First-principles data

[EAM (force field)] hexagonal Fe2Mo (No. 194), (10-10) biaxial strain, ε = +2%: atomic volume = 13 Å³/atom
[PW91] CsCl-type LiAg (remark: doubtful): mean Fermi speed = 8.984 10⁵ m/s
[DFT (r2SCAN)] trigonal CdSnSb2 (No. 156), uniaxial [0001] strain of +3%: density of states N(E) averaged over approximately EF ± 0.2 eV = 0.245 states/eV per atom, strain-induced change in total energy = 5.791 meV atom⁻¹, σ (uniaxial, tension positive) = 1.806 GPa
[DFT (PBEsol)] tiemannite (HgSe), (001) biaxial strain, ε = +1.5%: density ρ = 7.998 g/cm3, nearest-neighbor distance averaged over all atoms = 2.662 angstrom, shortest Hg–X distance (X in the first shell) = 2.662 angstrom, distance from Hg to its farthest first-shell neighbor = 2.662 angstrom, lattice strain Δd/d0 of the (001) planes = -2.326 % [measured: unstrained HgSe (tiemannite, F-43m): density = 8.239 g/cm³ (calculated from X-ray cell)]
[DFT (LDA)] rhombohedral IrPt (No. 166): density of states N(E) averaged over approximately EF ± 0.4 eV = 1.252 states/eV per atom
[SevenNet-l3i5 (machine-learned potential)] orthorhombic Ti2PtNiSi2 (No. 31) (remark: without LO-TO splitting): maximum zone-center phonon frequency (no LO-TO splitting) = 413 cm-1
[DFT (r2SCAN)] Fe2Sb (P4/nmm): density of states N(E) averaged over approximately EF ± 0.2 eV = 0.448 states/eV per atom, spin polarisation in the vicinity of the Fermi level = -20.45 %, largest local spin magnetic moment μ_spin = 2.776 μ_B
[r²SCAN+rVV10] PbZnS2 (P63mc): effective mass of electrons = 0.33 m₀